* SiO2 on Si(001) under 1.5% biaxial tension, model's 10 Si atoms bonded to two O and two Si in the Si in a stack: PBEsol on HSE06 geometries (remark: atoms' shifts narrowly missed their lab check; one small model of the interface; the frozen core made Si's shifts 12% too large in test molecules) mean initial-state Si 2p binding-energy shift (relative to the mean line inside the Si) 0.95 eV, lowest initial-state Si 2p binding-energy shift (relative to the mean line inside the Si) 0.60 eV, highest initial-state Si 2p binding-energy shift (relative to the mean line inside the Si) 1.23 eV
* HfO₂ on Si(001) with a nitrided SiO₂ interfacial layer, model's 2 Si atoms bonded to three Si and one H in the Si in a stack: PBEsol on HSE06 geometries (remark: atoms' shifts narrowly missed their lab check; one small model of the interface; the frozen core made Si's shifts 12% too large in test molecules) mean initial-state Si 2p binding-energy shift (relative to the mean line inside the Si) -0.30 eV, lowest initial-state Si 2p binding-energy shift (relative to the mean line inside the Si) -0.52 eV, highest initial-state Si 2p binding-energy shift (relative to the mean line inside the Si) -0.07 eV
* SiO₂-capped Si₀.₇₅Ge₀.₂₅(110) pseudomorphically strained to silicon, model's 32 Si atoms bonded to three Si and one Ge in the Si0.75Ge0.25 in a stack: PBEsol on HSE06 geometries (remark: atoms' shifts narrowly missed their lab check; one small model of the interface; the frozen core made Si's shifts 12% too large in test molecules) mean initial-state Si 2p binding-energy shift (relative to the mean line inside the Si0.75Ge0.25) -0.01 eV, lowest initial-state Si 2p binding-energy shift (relative to the mean line inside the Si0.75Ge0.25) -0.35 eV, highest initial-state Si 2p binding-energy shift (relative to the mean line inside the Si0.75Ge0.25) 0.10 eV
* 4H-SiC substrate with its polar faces covered by nitrided SiO₂, model's 6 Si atoms bonded to three C and one O in the 4H-SiC in a stack: PBEsol on HSE06 geometries (remark: atoms' shifts narrowly missed their lab check; one small model of the interface; the frozen core made Si's shifts 12% too large in test molecules) mean initial-state Si 2p binding-energy shift (relative to the mean line inside the 4H-SiC) 0.22 eV, lowest initial-state Si 2p binding-energy shift (relative to the mean line inside the 4H-SiC) 0.01 eV, highest initial-state Si 2p binding-energy shift (relative to the mean line inside the 4H-SiC) 0.46 eV
* Si₃N₄/Si(111), model's 2 Si atoms bonded to three Si and one H in the Si in a stack: PBEsol on HSE06 geometries (remark: atoms' shifts narrowly missed their lab check; one small model of the interface; the frozen core made Si's shifts 12% too large in test molecules) mean initial-state Si 2p binding-energy shift (relative to the mean line inside the Si) -0.12 eV, lowest initial-state Si 2p binding-energy shift (relative to the mean line inside the Si) -0.19 eV, highest initial-state Si 2p binding-energy shift (relative to the mean line inside the Si) -0.06 eV